Relaxed structures from a DFT study of HCl adsorbed on Al/Co-terminated CoAl(110) precovered with 6.6 H per nm²

They can include metastable forms and reference structures, such as a clean host or a free molecule. Learned potentials proposed many of the starting structures, and made any amorphous part.

A slab (Al32ClCo32H7), relaxed in rev-vdW-DF2 with the first 32 atoms held:
72
Lattice="9.8332 0 0 -3.2777 9.2708 0 0 0 22.5" pbc="T T F"
Al 0 0 6
Co 2.458 0 6
Al 4.917 0 6
Co 7.375 0 6
Co -0.819 2.318 6
Al 1.639 2.318 6
Co 4.097 2.318 6
Al 6.555 2.318 6
Al -1.639 4.635 6
Co 0.819 4.635 6
Al 3.278 4.635 6
Co 5.736 4.635 6
Co -2.458 6.953 6
Al 0 6.953 6
Co 2.458 6.953 6
Al 4.917 6.953 6
Co 0.819 1.159 8.007
Al 3.278 1.159 8.007
Co 5.736 1.159 8.007
Al 8.194 1.159 8.007
Al 0 3.477 8.007
Co 2.458 3.477 8.007
Al 4.917 3.477 8.007
Co 7.375 3.477 8.007
Co -0.819 5.794 8.007
Al 1.639 5.794 8.007
Co 4.097 5.794 8.007
Al 6.555 5.794 8.007
Al -1.639 8.112 8.007
Co 0.819 8.112 8.007
Al 3.278 8.112 8.007
Co 5.736 8.112 8.007
Al -0.004 0.014 9.995
Co -0.819 2.324 10.011
Al 1.639 2.318 10.01
Co 4.097 2.312 10.01
Al 6.556 2.318 10.044
Al -1.64 4.649 9.993
Co 0.82 4.637 10.01
Al 3.282 4.622 9.995
Co 5.736 4.637 10.009
Co 2.458 6.947 10.01
Co -2.458 6.96 10.009
Al 0 6.953 10.008
Al 4.916 6.953 10.038
Co -0.82 9.269 10.01
Al 1.64 9.258 9.993
Co 4.098 9.27 10.009
Co 5.675 1.056 11.971
Co 0.801 1.161 12.003
Co 2.478 3.476 12.006
Co 7.436 3.58 11.972
Co 4.051 5.693 11.973
Co -0.827 5.792 12.004
Co 0.828 8.114 12.005
Co 5.78 8.209 11.978
Al 3.262 1.154 12.082
Al 8.129 1.217 12.126
Al 4.982 3.416 12.126
Al 0.016 3.482 12.083
Al 1.626 5.792 12.077
Al 6.498 5.852 12.108
Al -1.627 8.114 12.076
Al 3.337 8.055 12.109
H 1.643 2.315 12.952
H 3.117 4.707 13.002
H 8.039 4.799 12.998
H -0.012 6.961 12.955
H 1.796 9.109 12.998
H -3.129 9.203 12.997
H 5.212 7.364 14.222
Cl 5.194 7.301 15.547

A slab (Al32ClCo32H7), relaxed in rev-vdW-DF2 with the first 32 atoms held:
72
Lattice="9.8332 0 0 -3.2777 9.2708 0 0 0 22.5" pbc="T T F"
Al 0 0 6
Co 2.458 0 6
Al 4.917 0 6
Co 7.375 0 6
Co -0.819 2.318 6
Al 1.639 2.318 6
Co 4.097 2.318 6
Al 6.555 2.318 6
Al -1.639 4.635 6
Co 0.819 4.635 6
Al 3.278 4.635 6
Co 5.736 4.635 6
Co -2.458 6.953 6
Al 0 6.953 6
Co 2.458 6.953 6
Al 4.917 6.953 6
Co 0.819 1.159 8.007
Al 3.278 1.159 8.007
Co 5.736 1.159 8.007
Al 8.194 1.159 8.007
Al 0 3.477 8.007
Co 2.458 3.477 8.007
Al 4.917 3.477 8.007
Co 7.375 3.477 8.007
Co -0.819 5.794 8.007
Al 1.639 5.794 8.007
Co 4.097 5.794 8.007
Al 6.555 5.794 8.007
Al -1.639 8.112 8.007
Co 0.819 8.112 8.007
Al 3.278 8.112 8.007
Co 5.736 8.112 8.007
Al -0.004 0.013 9.995
Co -0.819 2.324 10.011
Al 1.639 2.318 10.011
Co 4.097 2.312 10.01
Al 6.555 2.318 10.044
Al -1.64 4.649 9.993
Co 0.82 4.637 10.01
Al 3.282 4.622 9.996
Co 5.736 4.636 10.009
Co 2.458 6.947 10.01
Co -2.458 6.96 10.009
Al 0 6.953 10.008
Al 4.916 6.953 10.037
Co -0.82 9.269 10.01
Al 1.64 9.258 9.993
Co 4.097 9.27 10.009
Co 5.675 1.056 11.971
Co 0.8 1.16 12.004
Co 2.479 3.476 12.006
Co 7.436 3.579 11.972
Co 4.051 5.693 11.974
Co -0.827 5.792 12.004
Co 0.828 8.114 12.005
Co 5.78 8.208 11.978
Al 3.262 1.154 12.082
Al 8.129 1.217 12.126
Al 4.982 3.416 12.126
Al 0.016 3.481 12.083
Al 1.626 5.792 12.077
Al 6.499 5.851 12.107
Al -1.628 8.114 12.077
Al 3.336 8.055 12.109
H 1.642 2.316 12.952
H 3.118 4.706 13.002
H 8.039 4.798 12.997
H -0.011 6.96 12.955
H 1.795 9.11 12.998
H -3.128 9.201 12.998
H 5.178 7.282 14.222
Cl 5.189 7.192 15.545

A slab (Al32ClCo32H7), relaxed in rev-vdW-DF2 with the first 32 atoms held:
72
Lattice="9.8332 0 0 -3.2777 9.2708 0 0 0 22.5" pbc="T T F"
Al 0 0 6
Co 2.458 0 6
Al 4.917 0 6
Co 7.375 0 6
Co -0.819 2.318 6
Al 1.639 2.318 6
Co 4.097 2.318 6
Al 6.555 2.318 6
Al -1.639 4.635 6
Co 0.819 4.635 6
Al 3.278 4.635 6
Co 5.736 4.635 6
Co -2.458 6.953 6
Al 0 6.953 6
Co 2.458 6.953 6
Al 4.917 6.953 6
Co 0.819 1.159 8.007
Al 3.278 1.159 8.007
Co 5.736 1.159 8.007
Al 8.194 1.159 8.007
Al 0 3.477 8.007
Co 2.458 3.477 8.007
Al 4.917 3.477 8.007
Co 7.375 3.477 8.007
Co -0.819 5.794 8.007
Al 1.639 5.794 8.007
Co 4.097 5.794 8.007
Al 6.555 5.794 8.007
Al -1.639 8.112 8.007
Co 0.819 8.112 8.007
Al 3.278 8.112 8.007
Co 5.736 8.112 8.007
Al -0.003 0.015 9.992
Co -0.819 2.325 10.008
Al 1.639 2.318 10.008
Co 4.097 2.311 10.011
Al 6.555 2.317 10.044
Co 0.82 4.636 10.008
Al 3.281 4.62 9.993
Co 5.736 4.635 10.011
Al -1.642 4.65 9.994
Co 2.458 6.947 10.01
Co -2.456 6.96 10.011
Al 0 6.953 10.01
Al 4.919 6.952 10.042
Co -0.818 9.269 10.011
Al 1.641 9.257 9.995
Co 4.097 9.269 10.009
Co 5.678 1.056 11.972
Co 0.793 1.167 12.001
Co 2.47 3.477 12.006
Co 7.425 3.589 11.973
Co 4.044 5.684 11.971
Co -0.84 5.796 12.004
Co 0.827 8.117 12.018
Co 5.786 8.228 11.971
Al 3.258 1.158 12.078
Al 8.128 1.225 12.121
Al 4.978 3.414 12.127
Al 0.012 3.481 12.073
Al 1.626 5.791 12.063
Al 6.49 5.861 12.125
Al 3.348 8.046 12.112
Al -1.628 8.118 12.08
H 0.102 6.88 12.945
H 1.675 2.288 12.951
H -1.486 4.576 13.007
H 3.101 4.713 13.004
H 1.821 9.083 12.991
H -3.106 9.201 13.002
H 0.322 8.537 14.501
Cl -0.255 8.83 15.644

A slab (Al32ClCo32H7), relaxed in rev-vdW-DF2 with the first 32 atoms held:
72
Lattice="9.8332 0 0 -3.2777 9.2708 0 0 0 22.5" pbc="T T F"
Al 0 0 6
Co 2.458 0 6
Al 4.917 0 6
Co 7.375 0 6
Co -0.819 2.318 6
Al 1.639 2.318 6
Co 4.097 2.318 6
Al 6.555 2.318 6
Al -1.639 4.635 6
Co 0.819 4.635 6
Al 3.278 4.635 6
Co 5.736 4.635 6
Co -2.458 6.953 6
Al 0 6.953 6
Co 2.458 6.953 6
Al 4.917 6.953 6
Co 0.819 1.159 8.007
Al 3.278 1.159 8.007
Co 5.736 1.159 8.007
Al 8.194 1.159 8.007
Al 0 3.477 8.007
Co 2.458 3.477 8.007
Al 4.917 3.477 8.007
Co 7.375 3.477 8.007
Co -0.819 5.794 8.007
Al 1.639 5.794 8.007
Co 4.097 5.794 8.007
Al 6.555 5.794 8.007
Al -1.639 8.112 8.007
Co 0.819 8.112 8.007
Al 3.278 8.112 8.007
Co 5.736 8.112 8.007
Co 2.458 0 10.011
Al 4.913 0.015 9.994
Co 7.375 0.001 10.008
Al 1.641 2.316 10.042
Co 4.1 2.325 10.011
Al 6.556 2.318 10.01
Co 9.014 2.312 10.01
Co 0.819 4.633 10.009
Co 5.737 4.633 10.011
Al 8.197 4.621 9.996
Al 3.275 4.65 9.992
Co 7.374 6.946 10.011
Al 0 6.953 10.044
Co 2.458 6.961 10.008
Al 4.917 6.953 10.008
Al 6.559 9.255 9.993
Co 0.766 1.048 11.971
Co 5.715 1.16 12.004
Co 7.383 3.481 12.018
Co 2.508 3.592 11.971
Co -0.878 5.692 11.972
Co 4.07 5.802 12
Co 5.748 8.112 12.006
Co 0.869 8.225 11.973
Al 3.212 1.225 12.125
Al 8.182 1.156 12.063
Al 0.07 3.41 12.112
Al 4.927 3.482 12.08
Al 6.536 5.793 12.078
Al 1.572 5.86 12.121
Al -1.577 8.049 12.127
Al 3.289 8.117 12.073
H 6.659 2.244 12.946
H 9.657 0.077 13.003
H -1.458 4.448 12.992
H 3.449 4.566 13.002
H 4.95 6.926 12.951
H 1.793 9.211 13.007
H 6.867 3.919 14.507
Cl 6.278 4.224 15.64

A slab (Al32ClCo32H7), relaxed in rev-vdW-DF2 with the first 32 atoms held:
72
Lattice="9.8332 0 0 -3.2777 9.2708 0 0 0 22.5" pbc="T T F"
Al 0 0 6
Co 2.458 0 6
Al 4.917 0 6
Co 7.375 0 6
Co -0.819 2.318 6
Al 1.639 2.318 6
Co 4.097 2.318 6
Al 6.555 2.318 6
Al -1.639 4.635 6
Co 0.819 4.635 6
Al 3.278 4.635 6
Co 5.736 4.635 6
Co -2.458 6.953 6
Al 0 6.953 6
Co 2.458 6.953 6
Al 4.917 6.953 6
Co 0.819 1.159 8.007
Al 3.278 1.159 8.007
Co 5.736 1.159 8.007
Al 8.194 1.159 8.007
Al 0 3.477 8.007
Co 2.458 3.477 8.007
Al 4.917 3.477 8.007
Co 7.375 3.477 8.007
Co -0.819 5.794 8.007
Al 1.639 5.794 8.007
Co 4.097 5.794 8.007
Al 6.555 5.794 8.007
Al -1.639 8.112 8.007
Co 0.819 8.112 8.007
Al 3.278 8.112 8.007
Co 5.736 8.112 8.007
Co 2.45 0.006 10.012
Al 9.824 0.004 10.009
Al 1.632 2.324 10.008
Co 4.087 2.311 10
Al 6.552 2.313 10.046
Co 9.003 2.325 10.025
Al -1.635 4.64 10.039
Co 0.831 4.643 9.997
Al 3.286 4.628 10.008
Co 5.746 4.628 10.025
Co 2.466 6.946 10.012
Al 4.923 6.95 10.009
Co -2.455 6.965 9.997
Al 0.006 6.963 9.993
Al 1.632 9.26 9.992
Co 4.094 9.261 10
Co 5.675 1.067 11.964
Co 0.788 1.178 12.013
Al 0.006 3.529 12.049
Co 2.462 3.476 12.011
Co 4.126 5.77 12.013
Co -0.764 5.877 11.966
Co 0.82 8.112 12.008
Co 5.734 8.115 12.012
Al 8.138 1.145 12.066
Al 3.256 1.155 12.069
Al 4.923 3.419 12.063
Co 7.383 3.487 12.09
Al 1.657 5.795 12.069
Al 6.603 5.817 12.051
Al -1.643 8.129 12.073
Al 3.279 8.09 12.075
H 4.763 0.069 12.993
H 1.756 2.233 12.973
H 3.16 4.718 12.977
H 0.124 6.888 12.99
H 4.81 7.025 12.972
H -3.168 9.195 12.976
Cl 7.427 3.551 14.511
H 8.176 4.623 14.624
